DFT-HSE06 run on Al3Ga2P3N2 [R3m] (remark: doubtful: the gap is so narrow that the bands may be inverted) finished: conduction-band effective mass = 0.16 mₑ
DFT (LDA) run on GaAl5N6 (gallium aluminum nitride) [P31m] finished: conduction-band effective mass = 0.31 mₑ
DFT-r2SCAN run on HgZn2S3 (mercury zinc sulfide) [R3m] finished: conduction-band effective mass = 0.14 mₑ
r²SCAN+D3(BJ) run on Na2PtIBr5 [P1] (remark: doubtful) finished: conduction-band effective mass = 1.46 mₑ
DFT-PBEsol run on intermetallic HfAuGa [F-43m] finished: conduction-band effective mass = 0.37 mₑ
DFT-r2SCAN run on NaPSSe2 [Immm] finished: conduction-band effective mass = 0.58 mₑ
DFT-PBEsol run on ScIn2AsS3 [Cm] finished: conduction-band effective mass = 0.18 mₑ
N12 run on ZnKCsSiTe4 [I222] finished: conduction-band effective mass = 0.41 mₑ
DFT-PBEsol run on Ti4Pt4Sn3Si (titanium platinum tin silicide) [P-43m] finished: conduction-band effective mass = 0.69 mₑ
DFT-PBEsol run on InSiCN [P3m1] finished: conduction-band effective mass = 0.22 mₑ
DFT-PBEsol run on Lu2BiPO8 [C2] finished: conduction-band effective mass = 0.66 mₑ
DFT-HSE06 run on InBiV2O8 (indium bismuth vanadium oxide) [I-4m2] finished: conduction-band effective mass = 2.53 mₑ
DFT-PBEsol run on SnCdHg3S5 [R3m] (remark: doubtful: the gap is so narrow that the bands may be inverted) finished: conduction-band effective mass = 0.09 mₑ
r²SCAN+D3(BJ) run on AuSr2O2Cl [R-3m] finished: conduction-band effective mass = 0.62 mₑ
DFT-r2SCAN run on CaMg3C8 (calcium magnesium carbide) [Immm] finished: conduction-band effective mass = 0.46 mₑ
DFT-PBEsol run on SrCaPd2O6 [Amm2] finished: conduction-band effective mass = 1.09 mₑ
DFT-r2SCAN run on RbInI2 (rubidium indium iodide) [C2/c] (remark: doubtful) finished: conduction-band effective mass = 0.53 mₑ
DFT-PBEsol run on HgBeZnTe3 (mercury beryllium zinc telluride) [P3m1] finished: conduction-band effective mass = 0.07 mₑ
DFT-r2SCAN run on YSc2InN4 [Pmmm] finished: conduction-band effective mass = 0.34 mₑ
DFT-r2SCAN run on RbZn4P2As [P4/mmm] finished: conduction-band effective mass = 0.22 mₑ
DFT-HSE06 run on LuInSe2 (lutetium indium selenide) [Cm] (remark: doubtful) finished: conduction-band effective mass = 0.41 mₑ
AM05 run on Mg3HgO4 [Imm2] finished: conduction-band effective mass = 0.25 mₑ
AM05 run on Li2CN2 [I4/mmm] finished: conduction-band effective mass = 0.93 mₑ
DFT-r2SCAN run on Ba2ScAgO4 (barium scandium silver oxide) [P4/mmm] finished: conduction-band effective mass = 1.54 mₑ